DFT results

Hf substituted for one Si atom 0.3 Å below the Si-terminated C49-TiSi2(021) surface, axes a < c < b; rev-vdW-DF2 (remark: this method missed its lab check on pure metals; the real surface would probably be partly covered by its own adatoms); substitution energy (Hf taken from solid Hf, Si returned to solid Si): 0.82 eV; segregation energy (from the like site 5.1 Å deep, negative if this site is favored): -1.07 eV
the reaction Cu(hfac)(cod)(g) + 3/8 Si2H6(g) → Cu(s) + 3/4 SiH3OC(CF3)(CHC(CF3)(O))(g) + 5/8 cyclo[CH2CHCHCH2CHCHCHCH](g) + 3/8 cyclo[CHCHCHCHCHCHCHCH](g) + 3/8 C2H4(g) + 1/2 CO(g) + 3/2 HF(g), cod: 1,5-cyclooctadiene, hfac: hexafluoroacetylacetonate; RPBE//rev-vdW-DF2 (remark: this method missed its lab check, putting depositions too far uphill); electronic reaction energy: 0.69 eV; reaction free energy with each gas at 1 bar (200 °C): -1.68 eV; reaction free energy with each gas at 1 bar (300 °C): -2.13 eV; reaction free energy with each gas at 1 bar (400 °C): -2.58 eV
[Ru(C2O4)2(H2O)2]2- in aqueous media, octahedral, singlet, ligand bound by 4 carboxyl O; ligand, in any protonation state: oxalate; B3LYP-D4/C-PCM with no outer waters; shortest bond length from Ru to the ligand's carboxyl O: 2.085 Å; longest bond length from Ru to the ligand's carboxyl O: 2.106 Å; bond length from Ru to water: 2.172 Å
amorphous TiSi2O6, reaction Ti-O + NH3 → Ti-NH2 + H-O of one molecule with one Ti-O bond, at one 1.79 Å bond picked as typical, with the attacked Ti bonded to 4 O, and the leaving O to 1 Si and 1 Ti at an angle of 129° to the bond; r2SCAN on r2SCAN+rVV10 geometries (remark: the same calculation in r2SCAN+rVV10 missed its lab check on reaction energies; a learned potential made the glass; other bonds change too; the search is unsure in glasses with a metal; the attacked bond doesn't fully break); reaction energy (from the free gas and the empty glass, negative if favourable): 0.55 eV
wet-etch step in which aqueous F⁻ breaks the Ga-N bond of the GaN cluster model Ga(NH2)2(NH3)-NHGa(NH2)2(NH3), with 3 extra explicit water molecules and 1 M etchant, route where the new group first attaches to the metal; PBE0-D3(BJ)/SMD//B3LYP-D4 (remark: this method missed its lab check; the metal has fewer neighbors than in many solids, so may react far more easily than its film; the metal may hold too few waters; ωB97M-V's barriers on metals are below measured ones; forms with a further bridge, which can be much lower, were left out); Gibbs energy barrier at 25 °C (largest rise from the reactants or any minimum reached first): 60.1 kJ/mol; log10 of the Eyring rate per bond in s⁻¹ (25 °C, 1 mol/L of etchant): 2.3
monoclinic HfO2, La_{Hf}-Sn_{Hf} complex, charge 0, spin 1/2, about C1 symmetry, nucleus: Hf with 7 O at 2.03 to 2.21 Å, 2.18 Å from the atom with the most spin; DFT-HSE06; net spin on the atom (in its Voronoi cell): -0.006 electrons; net p spin on the atom (in its PAW sphere): -0.001 electrons; net d spin on the atom (in its PAW sphere): -0.006 electrons
β-Ga2O3 in #12, Sn_{Ga}-Zn_{Ga} complex, charge +1, spin 1/2, on the Ga site with 4 O at a mean 1.84 Å and the Ga site with 6 O at a mean 2.00 Å, about Cs symmetry, nucleus: Ga with 6 O at 1.88 to 2.10 Å, 4.36 Å from the atom with the most spin, mean of 2 alike; DFT-HSE06 (remark: the isotropic part lacks core polarization); isotropic ⁶⁹Ga hyperfine coupling a: -3.59 MHz; axial ⁶⁹Ga hyperfine coupling b (A∥ = a + 2b): 0.28 MHz
a-InZnO (In:Zn = 1:3), Zn atom (bonded to 4 O and 1 H; to 4 O without the defect; 1.97 Å from the defect) at an O vacancy holding one H (charge +1; as H on metal; the missing O was bonded to 4 Zn; nearest metals Zn at 1.9 Å, Zn at 2.0 Å, Zn at 2.0 Å, Zn at 3.0 Å and Zn at 3.5 Å); HSE06 on r2SCAN geometries (remark: such values missed their lab check; a learned potential made the glass); quadrupole coupling C_Q of ⁶⁷Zn: 10.8 MHz